DFT results

We ran r²SCAN+rVV10 on BiPt2Te2 (space group P63/mmc) and found that its mean Bader atomic volume of bismuth is 21.4 Å3, its mean Bader atomic volume of platinum is 21.9 Å3 and its mean Bader atomic volume of tellurium is 27.6 Å3.
We ran r²SCAN+rVV10 on Pr$_2$Bi (space group I4/mmm, #139) and found that its closest Pr–Pr contact distance is 3.28 Å and its Pr–Bi nearest-neighbor distance is 3.31 Å.
We ran r²SCAN+U on PuNaK2Br6 (space group P21/c, no. 14) and found that its Pu–Br nearest-neighbor distance is 2.87 Å, its Na–Br nearest-neighbor distance is 2.95 Å and its K–Br nearest-neighbor distance is 3.30 Å.
When CuNiCoSe4 (space group Imma) is calculated with HSE06 hybrid DFT, the calculated band gap is 0.00 eV.
We ran r²SCAN+rVV10 on strontium thioindate (SrIn$_2$S$_4$) (space group Cccm, #66) and found that its bulk modulus K is 39 GPa.
When Tl$_2$UO$_2$F$_4$ (space group C2/m, #12) is calculated with r²SCAN+rVV10, the ⟨q$_{Bader}$⟩(Tl) is 0.89 e, the ⟨q$_{Bader}$⟩(U) is 3.14 e, the ⟨q$_{Bader}$⟩(O) is -0.97 e and the ⟨q$_{Bader}$⟩(F) is -0.74 e.
When Hf2CrAl3 (space group P63/mmc) is calculated with r2SCAN meta-GGA, the density of states at the Fermi level with spin-orbit coupling is 0.43 per eV per atom and the atomisation energy per atom including spin-orbit effects is 4.80 eV per atom.
We ran r2SCAN meta-GGA on Ca$_3$Co$_2$Ga$_7$ (space group Cmmm, #65) and found that its Co 3d orbital occupancy per atom is 8.0, its centre of gravity of the occupied Co 3d states with respect to the Fermi energy is -2.17 eV, its Ga 4s orbital occupancy per atom is 1.3, its centre of gravity of the occupied Ga 4s states with respect to the Fermi energy is -6.39 eV, its Ga 4p orbital occupancy per atom is 2.4 and its centre of gravity of the occupied Ga 4p states with respect to the Fermi energy is -2.87 eV.
We ran r²SCAN+rVV10 on Ti$_2$Te$_3$ (space group R-3c, #167) and found that its mean Bader atomic volume of titanium is 11.6 Å3 and its mean Bader atomic volume of tellurium is 35.3 Å3.
We ran r2SCAN meta-GGA on Hf$_4$Ag$_3$Au (space group P4mm, #99) and found that its resistivity–mean free path product along the worst axis is 22.8 ×10⁻¹⁶ Ω m².
When Ti$_2$Ni$_2$Rh (space group P4/mbm, #127) is calculated with r2SCAN meta-GGA, the mean atomic volume is 13.3 Å3/atom.
We ran r2SCAN meta-GGA on Sr2InAl7 (space group P-4m2) and found that its absorptive part ε$_2$ of the interband dielectric function averaged from 800 to 2500 nm is 20.
We ran HSE06 hybrid DFT on Sb$_2$O$_2$(Se$_2$O$_5$)(SeO$_3$)$_2$ (space group Pc, #7) and found that its calculated smallest direct gap is 3.70 eV, its calculated band gap including spin-orbit coupling is 3.70 eV and its calculated direct band gap with SOC is 3.70 eV.
We ran r2SCAN meta-GGA on Hf$_5$PdSn$_3$ (space group P6$_3$/mcm, #193) and found that its unscreened Drude plasma frequency ħω_p is 2.89 eV, its smallest principal value of unscreened ħω_p is 2.02 eV, its lowest-energy plasmon is 15.77 eV, its solar energy absorption of an opaque layer is 47 %, its luminous transmittance T$_{lum}$ for a 10 nm thin film is 26 % and its energy width ΔE of the hyperbolic window is 0.00 eV.
When Sr$_2$Au$_2$SbP (space group P-6m2, #187) is calculated with r²SCAN+rVV10, the perceptual lightness L* is 75, the a* value is -3, the CIELAB yellow-blue coordinate b* is 2 and the C*$_{ab}$ is 4.
We ran r2SCAN meta-GGA on Mn3P2 (space group Pnma) and found that its Mn 3d orbital occupancy per atom is 5.7, its centre of gravity of the occupied Mn 3d states with respect to the Fermi energy is -3.19 eV, its P 3p orbital occupancy per atom is 4.1 and its centre of gravity of the occupied P 3p states with respect to the Fermi energy is -4.44 eV.